Simulation summary

Rh(CH2CHCH2)3 on NH/Rh(111) at a precoverage of 5.7 NH/nm², 1.57 nm² cell
functional: rev-vdW-DF2
maximum Rh-C bond length within the adsorbate: 2.26 Å
longest carbon-carbon bond length in the adsorbate: 1.42 Å